WC-type VN [P-6m2] by DFT-PBEsol (remark: doubtful: it includes the strain energy of another functional's geometry) => ΔH_f -1.39 eV/atom; vs measured: VN (Fm-3m): formation enthalpy = -217.2 kJ/mol (298 K)
GeSi5 [C2/m, #12], substitutional As impurity at the Si site (As_Si) (site 2 of 5), substituted fraction x = 1/30 by DFT (LDA) (remark: doubtful: it includes the strain energy of another functional's geometry) => substitution energy E_sub 0.28 eV